According to ωB97M-V/SMD//B3LYP-D4, the hydrolytic Si–O bond scission of Si(OH)2–O in cyclic Si(OH)2O(SiH2O)3 (cluster model for SiO2), aided by NH3, in water (1 M etchant, 3 more waters treated explicitly, associative channel) (remark: this method missed its lab check) has a ΔE_elec of the reactant complex vs. separated reactants of -63.4 kJ/mol, an electronic energy change from the isolated reactants to the first TS (silicon–oxygen bond formation and hydrogen transfer) of -24.8 kJ/mol, an adduct-intermediate electronic energy measured from the reactants at infinite separation of -49.4 kJ/mol, a ΔE(TS2, Si–O cleavage) relative to separated reactants of -17.4 kJ/mol and a relative electronic energy of the product complex (separated reactants set to zero) of -62.3 kJ/mol.

At the r2SCAN+rVV10 level, a self-standing CeO2(111) film of 6 cationic layers derived from the bulk Fm-3m fluorite structure (1×2 surface cell, unpassivated surfaces, 2 Y_Ce and 1 V_O per 102 Å² supercell, dopants in the central layers of the slab) (remark: not checked against measurements) shows a solution energy (taking up bixbyite Y2O3 and giving off fluorite CeO2) of 0.361 eV per Y and an absolute value of the change in the vacuum potential jump on dopant incorporation of 0.12 eV.

At the r2SCAN+rVV10 level, an isolated slab with 6 metal-atom layers built from bulk ferroelectric Pca21 Hf0.5Zr0.5O2 in the (100) orientation (c the polar axis, planes alternately Hf and Zr, 1×2 in-plane supercell, bare, 2 Hf replaced by Nd and 1 missing O per 51 Å² cell, dopants in the middle layers) (remark: not checked against measurements; the doped film is only metastable) shows a ΔE_sol for host + hexagonal Nd2O3 → Nd-doped host + monoclinic HfO2 of 0.740 eV per Nd.

According to ωB97M-V//r2SCAN+rVV10, InMe3 adsorbed on bare Ge(111), with adatoms and rest atoms (2×2) (coverage 0.60 per nm², intact) (remark: the same calculation in r2SCAN+rVV10 missed its lab check; at best metastable, as a reacted form is lower in r2SCAN+rVV10) has a ΔE_ads (negative means binding) of -0.94 eV.

At the DFT-r2SCAN level, In on Al's site in PtAl2 in Fm-3m (rich limits set by the pure elements or spontaneous vacancies, ignoring other compounds) (remark: not checked against measurements) shows an In impurity formation energy in the Pt-rich limit, referenced to bulk In of -0.55 eV and an In impurity formation energy in the Al-rich limit, referenced to bulk In of 0.90 eV.

At the HSE06 ΔSCF on r2SCAN+rVV10 geometries level, a Cr atom (bonded to 6 C) of intact adsorbed Cr(CO)6 on surface-hydroxylated m-HfO2(-111) (2.3 OH_t and 2.3 OH_br per nm²) (0.76 nm⁻² coverage) (remark: its lab check passed, but had no case like this; its calibration, in a metal, may not carry over; a bond of the surface opens; less sure for a transition metal in a compound) shows a Cr 2p3/2 binding energy (referenced to the vacuum level of the adsorbate-free surface, calibrated to one measured line) of 580.05 eV.

According to r2SCAN on r2SCAN+rVV10 geometries, a surface Au atom (bonded to H and 9 Au; 0.1 Å above the adsorbate-free surface's top heavy atom; one of 3 alike) beside the adsorbed product of the step SiH4 → SiH3* + H* on bare Au(111) (coverage 0.86 per nm²) (remark: the real surface's full reconstruction is left out; the product may have lower forms) has a ground-state q_Bader(Au) of 0.01 e and a net Bader charge of the core-ionized gold atom, core-hole charge included of 0.32 e.

At the HISS level, a complex of a calcium atom occupying a gallium lattice site and a missing gallium atom in monoclinic Ga2O3 (Ga sites with 4 O ligands, mean bond length 1.84 Å, and 6 O ligands, mean bond length 2.00 Å, net spin moment 0 μB when the charge is -2 and 1 μB when it is -3, metastable geometry at charge -2) (remark: one charge is never the lowest (negative U); may be a broken-symmetry spin state; the pair isn't bound at some charges; an unsure charge correction; such values missed their lab check) shows a classical (Franck-Condon) emission energy for radiative electron capture at charge -2 of 1.57 eV and a vertical defect-to-conduction-band transition energy, initial charge -3 of 4.52 eV.

According to DFT-r2SCAN, Pd3Be in Cmcm, orthorhombic (remark: not checked against measurements) has an area fraction of open FS sheets of 97 % and a closed electron pocket share of the Fermi surface area of 2 %.

At the r2SCAN+rVV10 level, a 6-atom Rh cluster on β-Si3N4(10-10) with 4.5 NH2 and 4.5 NH per nm² (lowest form found, unreacted with the surface) (remark: this method missed its lab check; an atom lies within the surface; may include a change of the surface itself) shows a binding energy per atom relative to isolated adatoms (positive = bound) of 1.56 eV.

At the rev-vdW-DF2 level, Hf(NH2)CpCl3 adsorbed on Hf/N-terminated HfN(100) shows a shortest Hf-Hf bond length at the adsorbate/surface interface of 3.71 Å, a shortest adsorbate-to-substrate Cl–Hf bond distance of 2.61 Å, a shortest adsorbate-to-substrate N–Hf bond distance of 2.29 Å, a longest intra-adsorbate Hf-C bond length of 2.54 Å, a C-C bond length of the adsorbed species of 1.42 Å and a longest intra-adsorbate Hf-Cl bond length of 2.57 Å.

According to HISS, a C dangling bond (backed by three Si, a C adatom over a second-layer C) with added H near the interface of nitrided SiO2 on the polar faces of 4H-SiC (0.4 Å into the amorphous SiO2 from interface 1, the Si face, (0001), of 4H-SiC against nitrided SiO2) (remark: one site in one model; shallow levels aren't counted; a lower structure may be missing; the defect moves or rebonds away from this site; a nearby site is lower; a lower state of another sort isn't counted) has a favored charge state with the Fermi energy at the 4H-SiC VBM of 2 e and a stable charge state at the CBM of 4H-SiC of 0.00 e.